Calculated properties

r²SCAN+SOC run on Sn3Ti3ZrHf2 [Amm2] finished: average DOS within approximately ±0.4 eV of the Fermi level = 0.648 states/eV per atom, enthalpy of mixing ΔH_mix from the P-62m end members ZrTiSn and HfTiSn = 0.363 meV/atom
MS0 run on AlCsTe3 [P2_1/c], neutral Ar interstitial, 40-atom cell, μi = μi(pure element) (remark: doubtful: it includes the strain energy of another functional's geometry) finished: E_form = 0.81 eV
DFT (PBEsol) run on AgYS2 [P-42_1m], neutral Y vacancy, 32-atom cell, μi = μi(pure element) (remark: doubtful) finished: E_form = 7.98 eV
r²SCAN+SOC run on Al3W [Pmm2], neutral antisite W on the Al sublattice (site 2 of 3), W-rich environment, 32 atoms per supercell (remark: doubtful: it includes the strain energy of another functional's geometry) finished: E_form = 0.45 eV
DFT (PBEsol) run on Ru2LaBaGe2 [P4mm], Ni substituting for Ru, substitution level 1/8 finished: ΔE_sub = 0.07 eV
DFT (PBEsol) run on Al3As2Sb [Pmn2_1], (100) surface plane, 12.4 Å thick film finished: E_vac − E_CBM = 4.37 eV
DFT (r2SCAN) run on ordered SnTe0.5Se0.5 [P4/mmm] finished: atomic volume = 29.8 Å³ per atom
DFT-LDA run on MoSc3N4 [P2/c] finished: average DOS within approximately ±0.4 eV of the Fermi level = 0.202 states/eV per atom
DFT (PBEsol) run on PdRuZr4 [P4/mmm], neutral Zr vacancy (13-fold site), supercell of 24 atoms finished: average DOS within approximately ±0.4 eV of the Fermi level = 0.996 states/eV per atom
DFT (r2SCAN) run on CoO8Cl2 [R-3], free-standing 2D crystal, 2L finished: calculated band gap = 1.84 eV
DFT (PBEsol) run on AgScGe [P-6m2] finished: formation energy per atom = -0.53 eV per atom
hybrid DFT (HSE06) run on Ta2Mn2NbNi [C2/m] finished: average DOS within approximately ±0.4 eV of the Fermi level = 0.608 states/eV per atom, enthalpy of mixing ΔH_mix from the R-3m end members Ta2Nb3Ni and Ta2Mn3Ni = 3.274 meV/atom